DFT results

| Crystal | Symmetry | System | Method | Computed Eg [eV] |
|---|---|---|---|---|
| YSc2In3S6 | C2/m | - | B1WC | 1.24 |
| Au2InSn | R3m | - | DFT (PBEsol) | 0.00 |
| SrZnC2O6 | R-3 | +1.5% biaxial strain in the (10-10) plane | BEEF-vdW | 3.84 |
| In2Ga6Se7S | P3m1 | biaxially strained by -0.5% in the (0001) plane | rVV10 | 0.28 |